DFT results

HSE06 gives ScAsS (Pnma) (temperature: 300) a share of the heat-carrying phonons' scattering that is by four-phonon collisions at 300 K by the Boltzmann equation in HSE06 of 9.6 % and a free path beyond which half of the heat is carried at 300 K by the Boltzmann equation in HSE06 of 16.3 nm.

r2SCAN+rVV10 gives RbSbS3 (P2_1) a bulk modulus of 19 GPa.